First-principles data

(0 0 1)-oriented ZrTiAg surface [P4/nmm, no. 129], 9.3 Å film by TM (remark: doubtful: it includes the strain energy of another functional's geometry) -> surface energy 1.70 J/m²